the Si diffusion step along the Si(I)-O-Si(IV) bridge at the Si(110)-SiO2 boundary (structure A, across 28, 150° Si-O-Si angle) was studied in DFT-HSE06, where its form. energy w.r.t. the atom in c-Si equals 2.24 eV, its energy after the jump minus energy before equals 1.07 eV and its diffusion barrier equals 2.49 eV.

Within DFT-HSE06, C migration along Si³⁺-O-Si⁴⁺ at the Si(110)/SiO2 interface under -0.1% strain (model A, across site 1, Si-O-Si angle 125°) is found to have a form. energy w.r.t. the atom in c-Si of 2.81 eV, an energy after the jump minus energy before of 1.14 eV and a diffusion barrier of 1.95 eV.

Within HSE06 (CP2K, on relaxed structures, arrangements: 3), the B atom diffusing along Si(0)–Si(II)–O at the model B (001) Si–SiO2 interface (entry 20, 2.36 Å Si–Si bond, 142° Si–O–Si angle) is found to have a form. energy w.r.t. the atom in c-Si of 2.81 eV.

Ca migration along O-Si⁴⁺-O in a-SiO2 under +2.0% strain (model A, around site 119, Si-O-Si angles 154° and 137°) was studied in r²SCAN (CP2K, on a learned potential's structure), where its form. energy w.r.t. the atom in c-Si equals -1.58 eV.